GGA-PBEsol predicts that a thin (110)-oriented layer of Al₄CuCoRu₂ (t ≈ 8 Å, outermost Al atoms replaced with Ag) has a magnetic moment per atom of 0.10 μB per atom.
HISS predicts that Fe3Co2 (space group I4/mmm) has a magnetic moment per atom of 2.53 μB per atom.
GGA-PBEsol gives tetragonal FeRbCsH₄ (space group No. 119) a magnetic moment per atom of 0.29 μB per atom.
r²SCAN predicts that tetragonal Ga₄Cr₂Sc(1 0 1) surface (space group No. 139) (t_film = 11.8 Å) (remark: doubtful: the cells may be in different spin or electronic states, so their differences needn't come from the stated change) has a magnetic moment per atom of 0.33 μB per atom.
r2SCAN+rVV10 gives trigonal Cu₂Ni₃Co(112̄0) surface (space group No. 156) (t_film = 7.4 Å) a magnetic moment per atom of 0.67 μB per atom.
HSE gives tetragonal FeRu₃Sc₄(1 0 0) surface (space group No. 139) (t_film = 6.7 Å) (remark: doubtful) a magnetic moment per atom of 0.58 μB per atom.
GGA-PBEsol gives the (10-10) surface of Mn2Fe3Al4 (space group P-3m1) (3.5 Å film) a magnetic moment per atom of 1.51 μB per atom.
GGA-PBEsol predicts that rhombohedral Ni₂Co₃(112̄0) surface (space group No. 166) (t_film = 4.9 Å) has a magnetic moment per atom of 1.32 μB per atom.